{"compound": "Al₃AgCa₃", "space_group": "C2/m", "method": "r2SCAN meta-GGA", "electrons per atom (filled shells, Ag 4d)": 9.8, "band centre from the Fermi level (filled shells, Ag 4d) [eV]": -5.30, "electrons per atom (filled shells, Al 3p)": 2.9, "band centre from the Fermi level (filled shells, Al 3p) [eV]": -1.69}
{"compound": "MnKBrCl₂", "space_group": "P4/mmm", "method": "r2SCAN+U+rVV10", "electrons per atom (filled shells, K 3p)": 6.0, "band centre from the valence band top (filled shells, K 3p) [eV]": -12.24, "electrons per atom (filled shells, Mn 3d)": 5.2, "band centre from the valence band top (filled shells, Mn 3d) [eV]": -2.57, "electrons per atom (filled shells, Br 4p)": 5.7, "band centre from the valence band top (filled shells, Br 4p) [eV]": -1.45}
{"compound": "Ga₃Pd₄", "space_group": "R3̄", "method": "r2SCAN meta-GGA", "electrons per atom (filled shells, Pd 4d)": 9.3, "band centre from the Fermi level (filled shells, Pd 4d) [eV]": -3.44, "electrons per atom (filled shells, Ga 4s)": 1.1, "band centre from the Fermi level (filled shells, Ga 4s) [eV]": -6.89, "electrons per atom (filled shells, Ga 4p)": 2.0, "band centre from the Fermi level (filled shells, Ga 4p) [eV]": -4.01}
{"compound": "IrCo₅La₁₂", "space_group": "C2/m", "method": "r2SCAN+rVV10", "electrons per atom (filled shells, Ir 5d)": 7.9, "band centre from the Fermi level (filled shells, Ir 5d) [eV]": -3.00}